Simulation summary

GaO$_6$Sc$_3$ in Cmc2$_1$ was studied in r2SCAN, where its average volume per atom equals 11.0 Å^3/atom.